Simulation summary

[RPBE//rev-vdW-DF2] decomposition of surface-bound CH3OH to surface-bound CH3O and H on Mo(110) with 8.0 coadsorbed O atoms per nm², 1.12 nm² of surface per periodic cell (remark: any barrier to entering the layer is left out): ETS relative to the gas-phase reactant = 0.56 eV
[optB88-vdW//rev-vdW-DF2] reaction Ru(cymene)(chd)* → Ru(cyclo[CH2CHCHCHCHCH])(cymene)* + H* on Ru(0001) precovered with 5.7 CO per nm², 1.59 nm² cell, chd: 1,3-cyclohexadiene, cymene: p-cymene (remark: the same calculation in rev-vdW-DF2 missed its lab check on clean surfaces' barriers; any barrier to entering the layer is left out): ETS relative to the gas-phase reactant = -1.30 eV
[RPBE//rev-vdW-DF2] reaction Rh(Me-amd)(CO)2* → Rh(Me-amd)(CO)* + CO* on Rh(111) precovered with 10.2 O per nm², 1.57 nm² cell, Me-amd: N,N'-dimethylacetamidinate (remark: the top lies below the separated reactants or products): ETS relative to the gas-phase reactant = 0.68 eV, change in transition-state energy from the clean surface, with both energies relative to the gas = 1.26 eV